Computed values

Zr$_3$Ta$_2$SiB$_8$ (P-6m2) | r2SCAN | magnetic moment 0.00 μB per atom